## Heusler TiRu2Ga (space group Fm-3m, No. 225)
DFT-HSE06 results
volume: 14 Å³/atom

## AuSnSb (space group F-43m, No. 216)
vdW-DF-cx results
bulk modulus: 70 GPa

## LiCrSe2 (space group R-3m)
PET-OMat-S (machine-learned potential) results
lowest optical phonon at the zone centre (negative if imaginary): 140.6 cm⁻¹

## Mg3Y2Co2 (space group Cmmm, No. 65), +3.6% shear strain between [100] and [010]
DFT-r2SCAN results
density of states within about 0.2 eV of the Fermi level: 0.664 states/eV per atom
energy relative to the unstrained cell: 2.568 meV/atom
shear stress: 1.056 GPa